## CuAu-type In$_{0.5}$Ga$_{0.5}$P, ε$_{biax}$ = -1.2% in the (001) plane
DFT-PBEsol results
minimum optical phonon frequency ω$_{min}$ at the Γ point (imaginary modes negative): 76.35 1/cm

## orthorhombic GaHf$_2$Nb (space group Cmcm)
DFT-PBEsol results
minimum optical phonon frequency ω$_{min}$ at the Γ point (imaginary modes negative): 80.22 1/cm

## rhombohedral LiNbSe$_3$ (space group R$\bar{3}$)
MACE-MPA-0 (machine-learned potential) results
minimum optical phonon frequency ω$_{min}$ at the Γ point (imaginary modes negative): 29.56 1/cm

## orthorhombic Al$_2$Ta$_3$Zr (space group Fmm2)
PET-OMAD-S (machine-learned potential) results
minimum optical phonon frequency ω$_{min}$ at the Γ point (imaginary modes negative): 59.78 1/cm